Formula  Symmetry  Case  Theory  Atomic volume [Å3/atom]
Ti₂Si₃C₅  R3m  -  PBE  11.5
AlCuTi₂  P4/mmm  -0.5% equibiaxial strain in (001)  r2SCAN  15.0
HfGeSi₄N₈  Pm  +2.25% uniaxial deformation along [010]  PBEsol  11.9
Ga5ScN6  Cm  -  GFN1-xTB (tight binding)  12.3
NbCrO₄  I4̄m2  +1% equibiaxial strain in (001)  PBEsol  11.9
HfSn3O8  P-42m  -  SevenNet-0 (machine-learned potential)  11.8
Pb₃Se₂Te  Immm  -  GFN1-xTB (tight binding)  27.4
AlB5N3P3  Amm2  -  r2SCAN+rVV10  12.5
MoWAl  Imm2  P = 16 GPa  PBE+rVV10L  14.7
Co₃FeB₄  Pm  -  PET-OMat-S (machine-learned potential)  7.8
ordered Sc₀.₂₅In₀.₂₅Al₀.₅N  P3m1  -3% equibiaxial strain in (101̄0)  r2SCAN  12.2
SbGaP₂  P4̄m2  -  revPBE  26.7